According to r²SCAN, an O atom (bonded to 1 In, 1 Ga and 1 Zn; 2.86 Å from the defect) at interstitial H (charge -1; as H on metal; nearest metals Ga at 1.7 Å, In at 2.1 Å, Zn at 3.5 Å, Ga at 3.6 Å and Ga at 3.8 Å) in amorphous phase of In-Ga-Zn-O with 1:2:1 cation stoichiometry (remark: such values missed their lab check; a learned potential made the glass; usually not the lowest form at this charge; includes a lasting rearrangement of the glass) has a quadrupole coupling C_Q of ¹⁷O of 5.40 MHz and a field-gradient asymmetry η of 0.40. At the r²SCAN level, an O atom (bonded to 1 In and 3 Ga; to 1 In and 2 Ga without the defect; 2.89 Å from the defect) at interstitial H (charge -1; as a hydroxyl; nearest metals Ga at 2.3 Å, Ga at 2.5 Å, In at 2.5 Å, Ga at 2.9 Å and In at 3.0 Å) in In-Ga-O in the amorphous phase (In:Ga at. ratio 1:2) (remark: such values missed their lab check; a learned potential made the glass; metals trap two of the electrons, and in HSE06 such forms are almost never as stable as charge +1; includes a lasting rearrangement of the glass) shows a quadrupole coupling C_Q of ¹⁷O of -1.14 MHz and a field-gradient asymmetry η of 0.42. According to LAK on r2SCAN geometries, an O atom (bonded to 1 Ga and 3 Zn; 3.97 Å from the defect) at an O vacancy holding one H (charge +1; as H on metal; the missing O was bonded to 1 Ga and 3 Zn; nearest metals Ga at 1.7 Å, Zn at 2.2 Å, Zn at 2.3 Å, Zn at 2.6 Å and Zn at 3.4 Å) in Ga-Zn-O in the amorphous phase (Ga:Zn at. ratio 1:2) (remark: such values missed their lab check; a learned potential made the glass) has a quadrupole coupling C_Q of ¹⁷O of 2.66 MHz. According to LAK on r2SCAN geometries, an O atom (bonded to 1 In, 2 Ga and 1 Zn; to 1 In, 1 Ga and 1 Zn without the defect; 3.16 Å from the defect) at interstitial H (charge -1; as a hydroxyl; nearest metals Ga at 2.4 Å, Zn at 2.6 Å, In at 2.8 Å, Ga at 3.0 Å and Ga at 3.1 Å) in amorphous phase of In-Ga-Zn-O with 2:3:1 cation stoichiometry (remark: such values missed their lab check; a learned potential made the glass; metals trap two of the electrons, and in HSE06 such forms are almost never as stable as charge +1; includes a lasting rearrangement of the glass) has a quadrupole coupling C_Q of ¹⁷O of 3.08 MHz. According to HSE06 on r2SCAN geometries, an O atom (bonded to 2 In and 2 Ga at 1.86 to 2.48 Å) in In-Ga-O in the amorphous phase (In:Ga at. ratio 1:1) (quenched, defect-free, sample ID 5) (remark: such values missed their lab check; a learned potential made the glass) has a quadrupole coupling C_Q of ¹⁷O of -3.33 MHz. According to r²SCAN, an O atom (bonded to 2 Ga and 1 Zn; 2.55 Å from the defect) at an O vacancy (charge 0; the missing O was bonded to 1 Ga and 2 Zn; nearest metals Zn at 1.3 Å, Ga at 1.6 Å, Ga at 2.8 Å, Zn at 2.9 Å and Zn at 3.4 Å) in amorphous phase of In-Ga-Zn-O with 1:3:6 cation stoichiometry (remark: such values missed their lab check; a learned potential made the glass) has a quadrupole coupling C_Q of ¹⁷O of 4.82 MHz and a field-gradient asymmetry η of 0.14. At the HSE06 on r2SCAN geometries level, an O atom (bonded to 2 In and 2 Ga; 3.65 Å from the defect) at an O vacancy (charge 0; the missing O was bonded to 2 In and 1 Ga; nearest metals Ga at 1.6 Å, In at 2.0 Å, In at 2.6 Å, In at 3.1 Å and In at 3.4 Å) in In-Ga-O in the amorphous phase (In:Ga at. ratio 2:1) (remark: such values missed their lab check; a learned potential made the glass) shows a quadrupole coupling C_Q of ¹⁷O of -2.31 MHz. At the HSE06 on r2SCAN geometries level, an O atom (bonded to 4 Zn at 1.95 to 2.10 Å) in In-Zn-O in the amorphous phase (In:Zn at. ratio 1:2) (quenched, defect-free, sample ID 6) (remark: such values missed their lab check; a learned potential made the glass) shows a quadrupole coupling C_Q of ¹⁷O of 2.03 MHz. At the LAK on r2SCAN geometries level, an O atom (bonded to 2 In, 1 Ga and 1 Zn; 3.06 Å from the defect) at an O vacancy with one H 2.2 Å away (charge -1; as H on metal; the missing O was bonded to 3 In and 1 Ga; the metals nearest to the vacant site are Ga at 1.6 Å, In at 2.2 Å, In at 2.5 Å, In at 2.5 Å and Ga at 3.4 Å) in amorphous phase of In-Ga-Zn-O with 2:1:2 cation stoichiometry (remark: such values missed their lab check; a learned potential made the glass; it may ionize in a larger cell; metals trap two of the electrons, and in HSE06 such forms are almost never as stable as charge +1) shows a quadrupole coupling C_Q of ¹⁷O of 2.71 MHz. According to r²SCAN, an O atom (bonded to 1 Ga and 2 Zn; 3.12 Å from the defect) at two interstitial H from a split H2 (charge 0; as one H on metal and a hydroxyl; the metals nearest to either H are Zn at 1.6 Å, Ga at 2.5 Å, Zn at 2.5 Å, Ga at 3.2 Å and In at 3.7 Å) in amorphous InGaZnO₄ with a low mass density of 4.75 g cm⁻³ (remark: such values missed their lab check; a learned potential made the glass) has a quadrupole coupling C_Q of ¹⁷O of 3.81 MHz and a field-gradient asymmetry η of 0.78. According to HSE06 on r2SCAN geometries, an O atom (bonded to 3 In and 1 Zn; 3.01 Å from the defect) at an O vacancy holding two H (charge 0; as two H on metals; the missing O was bonded to 3 In; nearest metals In at 1.8 Å, In at 2.3 Å, In at 2.4 Å, In at 3.1 Å and In at 3.3 Å) in amorphous In-Zn oxide (In:Zn = 5:1) (remark: such values missed their lab check; a learned potential made the glass; the sign means little, as η is near 1) has a quadrupole coupling C_Q of ¹⁷O of -3.43 MHz. According to LAK on r2SCAN geometries, an O atom (bonded to 1 In and 3 Zn; 2.85 Å from the defect) at an O vacancy holding two H (charge 0; as two H on metals; the missing O was bonded to 4 Zn; nearest metals Zn at 1.9 Å, Zn at 1.9 Å, Zn at 2.3 Å, Zn at 2.4 Å and Zn at 3.1 Å) in In-Zn-O in the amorphous phase (In:Zn at. ratio 1:5) (remark: such values missed their lab check; a learned potential made the glass) has a quadrupole coupling C_Q of ¹⁷O of 2.78 MHz. According to HSE06 on r2SCAN geometries, an O atom (bonded to 4 Ga; to 3 Ga without the defect; 2.36 Å from the defect) at interstitial H (charge -1; as H on metal; nearest metals Ga at 1.7 Å, Ga at 1.8 Å, Ga at 2.6 Å, Ga at 2.9 Å and Ga at 3.2 Å) in amorphous form of Ga₂O₃ (remark: such values missed their lab check; a learned potential made the glass; usually not the lowest form at this charge) has a quadrupole coupling C_Q of ¹⁷O of 5.43 MHz. According to r²SCAN, an O atom (bonded to 2 In and 2 Zn; 3.13 Å from the defect) at an O vacancy (charge +2; the missing O was bonded to 2 In and 2 Zn; nearest metals Zn at 2.3 Å, Zn at 2.4 Å, In at 2.5 Å, In at 2.6 Å and Zn at 2.9 Å) in In-Zn-O in the amorphous phase (In:Zn at. ratio 1:3) (remark: such values missed their lab check; a learned potential made the glass) has a quadrupole coupling C_Q of ¹⁷O of 1.85 MHz and a field-gradient asymmetry η of 0.39. At the LAK on r2SCAN geometries level, an O atom (bonded to 1 In, 1 Ga and 1 Zn; 3.09 Å from the defect) at an O vacancy holding one H (charge +1; as H on metal; the missing O was bonded to 1 Ga and 3 Zn; nearest metals Zn at 1.8 Å, Zn at 2.0 Å, Zn at 2.3 Å, Ga at 2.9 Å and Zn at 3.4 Å) in amorphous In-Ga-Zn oxide (In:Ga:Zn = 2:1:3) (remark: such values missed their lab check; a learned potential made the glass) shows a quadrupole coupling C_Q of ¹⁷O of 5.22 MHz. According to r²SCAN, an O atom (bonded to 3 In; 3.30 Å from the defect) at an O vacancy (charge 0; the missing O was bonded to 4 In; nearest metals In at 1.9 Å, In at 2.0 Å, In at 2.4 Å, In at 2.5 Å and In at 3.6 Å) in amorphous form of In₂O₃ (remark: such values missed their lab check; a learned potential made the glass; it may ionize in a larger cell) has a quadrupole coupling C_Q of ¹⁷O of 5.84 MHz and a field-gradient asymmetry η of 0.30.